r2SCAN run on monoclinic EuNb4O8Sr2Te [P2_1/m, monoclinic] (remark: the magnetic order is undecided) finished: largest site-resolved magnetic moment = 6.65 μ_B, magnetic polarization J = 0.33 T, min(E_non-FM) − E_FM = 0.0 meV per magnetic atom
PBEsol run on cubic Hf3O8Sn [P-43m, cubic] finished: magnetization M = 0.00 Bohr magnetons per atom
r2SCAN+rVV10 run on trigonal Mg2N2Zr [P-3m1, trigonal] finished: modulus of elasticity in shear = 63 GPa, elastic modulus = 161 GPa
r2SCAN run on tetragonal Ca4O5Y [I4/m, tetragonal] finished: ΔE_f = -3.16 eV atom⁻¹
r2SCAN with independent particles and HSE06's gap run on Hg2WO4 [P21/c] finished: Abbe number V_d = 18.1, difference in optical absorption threshold between polarizations = 0.39 eV, ion-clamped dielectric constant within the independent-particle approximation (IPA) = 4.24, photovoltaic efficiency limit for an absorber thickness of 500 nm = 0.3 %, linear absorption coefficient at a wavelength of 589 nm = 0.00 per μm
r2SCAN run on rhombohedral PbS3Sc [R-3, rhombohedral] finished: compression modulus = 42 GPa
r2SCAN run on (510)-oriented monoclinic N2Ti5 surface [C2/c, monoclinic] finished: surface energy per unit area = 2.28 J/m²
r2SCAN+rVV10 run on (02-21)-oriented trigonal Mo2Tc surface [P-3m1, trigonal] finished: surface energy per unit area = 3.46 J/m²
r2SCANh run on rhombohedral Ga2InN8Ta3 [R-3m, rhombohedral] finished: average volume per atom = 11.9 A^3/atom
r2SCAN run on monoclinic FeNiSi2 [P2_1, monoclinic] (remark: the magnetic order is undecided) finished: magnetization M = 0.00 Bohr magnetons per atom
HSEsol run on CdZnSiAs2S [Cmc21] finished: calculated smallest direct gap = 0.83 eV, calculated band gap in the presence of spin-orbit coupling = 0.82 eV, crystal density = 4.87 g/cm^3, energy above the convex hull of competing phases = 49 meV/atom
Boltzmann equation in PET-OMat, on a structure that the potential relaxed and DFT didn't run on orthorhombic CuO2Pt [Pmna, orthorhombic], temperature: 300, grain: 50 finished: orientationally averaged lattice thermal conductivity κ_lat with grain-boundary scattering (d = 50 nm, T = 300 K, ML potential, BTE) = 9.94 W/m·K